MACE-MPA-0 (machine-learned potential) run on cesium niobate (space group No. 160) (remark: without LO-TO splitting) finished: highest optical phonon frequency at Γ = 646 cm⁻¹
mBJ run on indium antimonate (space group No. 63), at the lattice parameters of InAsO4 finished: calculated minimum direct energy gap = 3.324 eV
DFT-LDA run on intermetallic HfAuZn2 (space group No. 216) finished: atomic volume = 15.9 Å³ per atom
DFT-LDA run on HgAl2 (space group Fm-3m) (remark: without LO-TO splitting) finished: highest optical phonon frequency at Γ = 230 cm⁻¹
r2SCAN meta-GGA run on ZnRh3 (space group P-6m2) finished: atomic volume = 13.7 Å³ per atom
DFT (PBEsol) run on MgV2S5O (space group Cm) finished: enthalpy of formation = -0.97 eV per atom
PBEsol0 run on barium cadmium oxide BaCdO2 (space group No. 152), at the lattice parameters of BaZnO2 finished: calculated band-gap energy = 4.06 eV
r2SCAN+rVV10 run on HfSTe (space group C2/m) finished: atomic volume = 28.0 Å³ per atom
r2SCAN meta-GGA run on intermetallic Ba4Zn (space group No. 87) finished: atomic volume = 51.0 Å³ per atom
r2SCAN meta-GGA run on ordered In0.5GaAl0.5O3 (space group No. 148), under 5 GPa finished: atomic volume = 10.2 Å³ per atom
PET-OMat-S (machine-learned potential) run on ordered AlP0.5Sb0.5 (space group No. 26) finished: atomic volume = 25.1 Å³ per atom
r2SCAN-L run on Cd5PbSe4Te2 (space group P3m1) finished: atomic volume = 32.9 Å³ per atom
SevenNet-l3i5 (machine-learned potential) run on iron germanide Fe3Ge (space group No. 223) finished: lowest optical phonon frequency at Γ (imaginary shown as negative) = 94.87 cm⁻¹
r2SCAN meta-GGA run on B4PAsSb2 (space group No. 160) finished: atomic volume = 15.4 Å³ per atom
SOGGA run on TaSn3S5Te3 (space group No. 6) (remark: doubtful: it includes the strain energy of another functional's geometry) finished: enthalpy of formation = -0.40 eV per atom
r2SCAN+D3(BJ)-ATM run on CdBi2HfO6 (space group R3) finished: enthalpy of formation = -2.02 eV per atom